{"compound": "B-doped layered hexagonal Al0.67Sc0.33N (16.7% of cation sites, layers held flat)", "system": "Al24Sc16B8N48 SQS supercell, one configuration, coherent with wurtzite (0001) at -1% biaxial strain", "method": "HSE06 on r2SCAN+rVV10 geometries", "remark": "not checked against measurements", "valence-band maximum (VBM) position vs. that of the WZ film, with energies lined up at the anions [eV]": 0.51, "anion-aligned CBM shift from the wurtzite film [eV]": -0.20}
{"compound": "W segregated at the Σ9 (221)[1-10] symmetric tilt grain boundary in fcc Rh", "system": "0.87 nm² per solute atom", "method": "GGA-PBEsol", "remark": "the same calculation in r2SCAN missed its lab check", "E_seg,min (from a bulk Rh substitutional site, negative if bound) [eV]": -0.17}
{"compound": "Mo3Si", "space_group": "Pm-3n", "system": "F trapped at a vacancy of Mo", "method": "RPBE on rescaled r2SCAN geometries", "remark": "not checked against measurements", "log₁₀(N_vac/N_host) for a trapped F fraction of 0.5 at T = 100 °C": -44.3, "log₁₀(N_vac/N_host) for a trapped F fraction of 0.5 at T = 400 °C": -24.7, "log₁₀(N_vac/N_host) for a trapped F fraction of 0.5 at T = 800 °C": -15.6}
{"compound": "wurtzite AlN", "space_group": "P63mc, hexagonal", "system": "Au_Al center", "method": "HSE", "nearest-neighbour distance d_NN of Au (neighbour: N), charge -2 [Å]": 2.20, "off-centre displacement of the Au atom at charge -2 [Å]": 0.19}
{"compound": "clean Cu(111) vs. SiOCH modelled as methylated a-SiO2 with 2.8 Si-CH3/nm² and 1.4 OH/nm²", "system": "initial uptake of RuO4 after the inhibitor butylphosphonic acid (100 Pa; a full layer wherever it stays), under 10 Pa of precursor", "method": "transition-state theory on r2SCAN+rVV10 (no better than guessing on published processes)", "remark": "this method missed its lab check on sticking probabilities; first steps on ideal surfaces, not a film's selectivity; one patch of a glass that a learned potential made; the slab may have a lower form; this approach missed its lab check on selectivity; uptake on Cu(111) may be too low; uptake on SiOCH may be too low", "log10 of the Cu(111)/SiOCH uptake rate ratio at 150 °C": -0.2, "log10 of the Cu(111)/SiOCH uptake rate ratio at 250 °C": -0.3, "log10 of the Cu(111)/SiOCH uptake rate ratio at 350 °C": -0.4}
{"compound": "clean W(110)", "system": "reaction RuO4 → RuO3* + O* (dissociative adsorption), in-plane supercell area 1.13 nm²", "method": "r2SCAN+rVV10", "remark": "other bonds change too", "zero-point vibrational energy (ZPVE) correction to the reaction energy of the product relative to the separated reactants [eV]": -0.03}
{"compound": "alpha-Al2O3", "space_group": "R-3c", "system": "As on O's site, in its lowest form at each charge", "method": "HSE", "remark": "not checked against measurements", "minimum principal component of the elastic dipole tensor, charge state -1, Fermi level at the valence band maximum (positive for expansion) [eV]": 24.1, "middle principal elastic dipole moment at charge -1, Fermi level at VBM (sign convention: positive expands the crystal) [eV]": 38.5, "highest principal component of the elastic dipole tensor, P_max (charge state -1, Fermi level at the valence band maximum, positive for expansion of the host) [eV]": 47.6}
{"compound": "a-HfO2 slab with 6.7 surface OH per nm²", "system": "reaction O-H* + HfCp2Me2 → O-Hf(C5H5)2Me* + CH4 (HfCp2Me2 = bis(cyclopentadienyl)dimethylhafnium) at a full inhibitor layer of acetylacetone (enol) (bound by Hacac + OH* → C5H7O2* + H2O; 3.3 per nm²), in-plane cell area 1.19 nm²", "method": "r2SCAN+rVV10", "remark": "not checked against measurements; a surface atom is drawn up, over an unknown barrier; an unconfirmed saddle; one patch of a glass that a learned potential made", "transition-state energy relative to the separated reactants [eV]": 1.79, "activation barrier relative to the adsorbed state [eV]": 2.42, "shift of the transition-state energy by the inhibitor, inhibited less uninhibited surface, each at its best site [eV]": 2.22}